* TaNbPd12Zn2 (I4/mmm): HSE06 hybrid DFT transverse speed of sound in a polycrystal 2.676 km/s, elastic Debye temperature 361.4 K
* Mn2Fe4MgZnN2 (I4/mmm): PET-OMat-S (machine-learned potential) transverse speed of sound in a polycrystal 2.912 km/s, elastic Debye temperature 428.2 K
* BaSrGeAs2 (P21): PET-OMAD-S (machine-learned potential) transverse speed of sound in a polycrystal 2.042 km/s, elastic Debye temperature 220.4 K
* Cd5HgS2Se4 (P1): PET-OMAD-S (machine-learned potential) transverse speed of sound in a polycrystal 1.557 km/s, elastic Debye temperature 174.3 K
* RbSc5Te4Se4 (Cm): PET-OMat-S (machine-learned potential) transverse speed of sound in a polycrystal 1.970 km/s, elastic Debye temperature 211.7 K
* Mo8CP3 (P422): PET-OMat-S (machine-learned potential) transverse speed of sound in a polycrystal 2.679 km/s, elastic Debye temperature 376.0 K
* Sr2Ca3Bi2O2 (P-4m2): DFT-LDA transverse speed of sound in a polycrystal 2.366 km/s, elastic Debye temperature 270.0 K
* BaSrCa2Sn2 (Pmn21): PET-MAD-S 1.6 (machine-learned potential) transverse speed of sound in a polycrystal 2.090 km/s, elastic Debye temperature 208.3 K